First-principles data

When Sc₂IrGa (Fm3̄m) is calculated with r2SCAN, the resistivity at 300 K of a square wire 8 nm wide in r2SCAN is 38.3 μΩ cm.

We ran r2SCAN on Sc₂MgZn₃ (P3̄m1) and found that its resistivity at 300 K of a square wire 8 nm wide in r2SCAN is 54.4 μΩ cm.

We ran r2SCAN on Zr₃Tc₂Zn (P3̄m1) and found that its resistivity at 300 K of a square wire 8 nm wide in r2SCAN is 36.3 μΩ cm.

We ran r2SCAN on HfNbC₂ (R3̄m) and found that its resistivity at 300 K of a square wire 8 nm wide in r2SCAN is 34.3 μΩ cm.

When Ti₂AlN (P6₃/mmc) is calculated with r2SCAN, the resistivity at 300 K of a square wire 8 nm wide in r2SCAN is 29.0 μΩ cm.

We ran r2SCAN on rock-salt hafnium nitride and found that its resistivity at 300 K of a square wire 8 nm wide in r2SCAN is 21.9 μΩ cm.

When Sc₄Pd₃Cu (P4/mmm) is calculated with r2SCAN, the resistivity at 300 K of a square wire 8 nm wide in r2SCAN is 17.9 μΩ cm.

When Ti₂VC₃ (Immm) is calculated with r2SCAN, the resistivity at 300 K of a square wire 8 nm wide in r2SCAN is 32.8 μΩ cm.

When ZrCu₄Si₂ (P4₂/mnm) is calculated with r2SCAN, the resistivity at 300 K of a square wire 8 nm wide in r2SCAN is 36.1 μΩ cm.

When C40 NbSi2 (P6222) is calculated with r2SCAN, the resistivity at 300 K of a square wire 8 nm wide in r2SCAN is 34.0 μΩ cm.

We ran r2SCAN on beta-tungsten monoboride and found that its resistivity at 300 K of a square wire 8 nm wide in r2SCAN is 18.6 μΩ cm.

We ran r2SCAN on CaNiGe₂ (Cmcm) and found that its resistivity at 300 K of a square wire 8 nm wide in r2SCAN is 27.8 μΩ cm.

We ran r2SCAN on CuSbAs₂ (Pmn2₁) and found that its resistivity at 300 K of a square wire 8 nm wide in r2SCAN is 97.2 μΩ cm.

We ran r2SCAN on Zr₂TaC₂ (C2/m) and found that its resistivity at 300 K of a square wire 8 nm wide in r2SCAN is 41.3 μΩ cm.

We ran r2SCAN on Hf₄ZrC₄ (C2/m) and found that its resistivity at 300 K of a square wire 8 nm wide in r2SCAN is 30.1 μΩ cm.

We ran r2SCAN on AlB₂ (aluminum diboride) (P6/mmm) and found that its resistivity at 300 K of a square wire 8 nm wide in r2SCAN is 12.4 μΩ cm.

When SrIn₅ (P6/mmm) is calculated with r2SCAN, the resistivity at 300 K of a square wire 8 nm wide in r2SCAN is 45.5 μΩ cm.

We ran r2SCAN on Y2ZnS (Cmcm) and found that its resistivity at 300 K of a square wire 8 nm wide in r2SCAN is 63.9 μΩ cm.

When Nb4Ru (R-3m) is calculated with r2SCAN, the resistivity at 300 K of a square wire 8 nm wide in r2SCAN is 20.5 μΩ cm.

When Y₂Rh₉B₆ (P6/mmm) is calculated with r2SCAN, the resistivity at 300 K of a square wire 8 nm wide in r2SCAN is 27.6 μΩ cm.

We ran r2SCAN on YHf3Ir2 (Fmm2) and found that its resistivity at 300 K of a square wire 8 nm wide in r2SCAN is 79.6 μΩ cm.

We ran r2SCAN on PdTe₂ (palladium ditelluride) (P3̄m1) and found that its resistivity at 300 K of a square wire 8 nm wide in r2SCAN is 39.8 μΩ cm.

We ran r2SCAN on Ti3AlC2 (P63/mmc) and found that its resistivity at 300 K of a square wire 8 nm wide in r2SCAN is 23.9 μΩ cm.

When Hf₄BN₃ (Pm3̄m) is calculated with r2SCAN, the resistivity at 300 K of a square wire 8 nm wide in r2SCAN is 32.2 μΩ cm.

We ran r2SCAN on Hf₂MoAl₃ (R3̄m) and found that its resistivity at 300 K of a square wire 8 nm wide in r2SCAN is 32.6 μΩ cm.

We ran r2SCAN on Tb₃ReB₇ (Cmcm) and found that its resistivity at 300 K of a square wire 8 nm wide in r2SCAN is 148.8 μΩ cm.

We ran r2SCAN on Ti₂InC MAX phase and found that its resistivity at 300 K of a square wire 8 nm wide in r2SCAN is 18.1 μΩ cm.

When Ti₃MoAl₂ (P3̄m1) is calculated with r2SCAN, the resistivity at 300 K of a square wire 8 nm wide in r2SCAN is 106.3 μΩ cm.

When B27 titanium monosilicide is calculated with r2SCAN, the resistivity at 300 K of a square wire 8 nm wide in r2SCAN is 55.3 μΩ cm.

When NiZnSb (F-43m) is calculated with r2SCAN, the resistivity at 300 K of a square wire 8 nm wide in r2SCAN is 18.2 μΩ cm.

We ran r2SCAN on Ti₆ON₅ (C2/m) and found that its resistivity at 300 K of a square wire 8 nm wide in r2SCAN is 40.3 μΩ cm.

We ran r2SCAN on Nb₂BN (Cmcm) and found that its resistivity at 300 K of a square wire 8 nm wide in r2SCAN is 31.8 μΩ cm.